DFT results

| Crystal | Case | Theory | Remark | Activation energy from the adsorbed reactant [eV] | Transition-state energy relative to the gas-phase reactant [eV] |
|---|---|---|---|---|---|
| Ru(acac)3* → Ru(acac)2* + acac* on Ru(10-15) | acac: acetylacetonate | rev-vdW-DF2 | this method missed its lab check; the barrier may be too low, as DFT didn't follow the whole path; the barrier may be far too high, as the path may not begin at the reactant's lowest pose | 0.64 | -4.96 |